1. bare TiN(100), surface Ti atom (bonded to 5 N, and to Cl of the adsorbate; 0.1 Å below the adsorbate-free surface's top heavy atom; one of 5 alike) beside intact adsorbed Si2Cl6, coverage 0.86 per nm²: r²SCAN+rVV10 (remark: partly dissociated, with a bond stretched by over 18%) min. Ti-N bond distance 2.06 Å, max. Ti-N bond distance 2.13 Å, Ti–Cl(ads) bond length 2.62 Å